Computed values

Bi4Nb10WTcO36 (P-1, #2) by r2SCAN (remark: the magnetic order is undecided) -> net magnetic moment 0.06 μB per atom
Ge3As2Te6 (P6_3mc, #186) by rev-vdW-DF2 -> net magnetic moment 0.00 μB per atom
Sr2MnAlO5 (Ima2) by SCAN -> net magnetic moment 0.00 μB per atom
CaAgAsO4 (Cmcm, #63) by r2SCAN -> net magnetic moment 0.00 μB per atom